Within r²SCAN with spin–orbit coupling, FeWTi2 (space group P4/mmm, #123) is found to have a magnetic anisotropy energy density of 1.13 MJ/m³ and a magneto-crystalline anisotropy energy E_MCA of 0.42 meV per magnetic atom.

PtNi8V2 (space group C2/m, #12) was studied in r²SCAN with spin–orbit coupling, where its magnetic anisotropy energy density equals 0.64 MJ/m³, its magneto-crystalline anisotropy energy E_MCA equals 0.082 meV per magnetic atom, its magnetic anisotropy field HK equals 6.9 T, its magnetic hardness parameter √(K/(μ₀M_s²)) equals 3.83 and its upper limit of the energy product equals 11 kJ/m³.